Simulation summary

NiSi2 on Si(111), with interfacial Se by r²SCAN -> interface energy 0.51 J/m²
C(0001) [P6_3/mmc] on top of PbS(100) [Fm-3m] by r²SCAN+rVV10 (remark: this method failed a lab check: work of separation) -> work of separation 0.36 J/m²